Computed values

1. HfFeGe [P63/mmc]: r2SCAN density of states within about 0.2 eV of the Fermi level 1.027 states/eV per atom, spin polarisation near the Fermi level -46.63 %, largest spin moment on one atom 2.427 μB
2. TiNbNi$_2$Zn$_2$ [P$\bar{3}$m1, #164], -0.75% equibiaxial strain in (0001): HLE17 density of states within about 0.2 eV of the Fermi level 0.647 states/eV per atom
3. Nb2ReS3Se3 [Cm]: r2SCAN+rVV10 density of states within about 0.2 eV of the Fermi level 0.369 states/eV per atom
4. Rb$_2$CuAuCl$_2$Br$_4$ [I4/mmm, #139], at p = 1.5 GPa: GW (G0W0 from HSE06) (remark: doubtful) theoretical band gap 0.99 eV
5. AgI$_3$ [R$\bar{3}$m, #166], at p = 4.5 GPa: MS0 theoretical band gap 0.00 eV
6. C$_{19}$H$_{15}$NO$_6$S$_4$ [P$\bar{1}$, #2], at p = 0.5 GPa: r2SCAN+D3(BJ) (remark: doubtful: the cell isn't fully relaxed) theoretical smallest direct gap 0.939 eV
7. KCoO$_2$ [P6$_3$/mmc, #194]: r2SCAN elastic constant C13 70.73 GPa, elastic constant C33 268.3 GPa, elastic constant C44 70.16 GPa, Poisson's ratio (Hill average) 0.248, longitudinal speed of sound in a polycrystal 7.385 km/s, transverse speed of sound in a polycrystal 4.275 km/s
8. SrGa2P2 [P63/mmc]: SCAN0 onset of strong absorption (10 per μm) 3.230 eV, reflectance at 589 nm 28.85 %, refractive index at 589 nm 3.320, extinction coefficient at 589 nm 0.047, refractive index at 193 nm 1.740, extinction coefficient at 193 nm 2.584
9. NiCo$_6$Pt [P$\bar{6}$m2, #187]: MACE-MPA-0 (machine-learned potential) energy of formation -0.03 eV per atom
10. Cu$_2$TiN$_2$ [P$\bar{3}$m1, #164]: PBEsol elastic constant C33 235.2 GPa, elastic constant C44 89.47 GPa, Poisson's ratio (Hill average) 0.291, longitudinal speed of sound in a polycrystal 6.933 km/s, transverse speed of sound in a polycrystal 3.762 km/s, elastic Debye temperature 582.0 K
11. AuIn$_8$ [I4/mmm, #139]: AM05 theoretical band gap 0.00 eV
12. Sr$_2$Ni$_4$Mg$_3$Zn$_3$ [Cmmm, #65]: HSE06 theoretical band gap 0.00 eV